Computed values

* monoclinic NiPtRh4 (Pm): DFT-r2SCAN average of the 12 shortest interatomic distances from the Rh site 2.691 Å
* monoclinic NiRh2 (C2/m): DFT-r2SCAN average of the 12 shortest interatomic distances from the Rh site 2.636 Å
* Rh6AgCu (C2/m): DFT-PBEsol average of the 12 shortest interatomic distances from the Rh site 2.681 Å
* monoclinic Cu7Rh (P2/m): DFT-PBEsol average of the 12 shortest interatomic distances from the Rh site 2.567 Å
* monoclinic CoRhMo (P21/m): DFT-PBEsol average of the 12 shortest interatomic distances from the Rh site 2.638 Å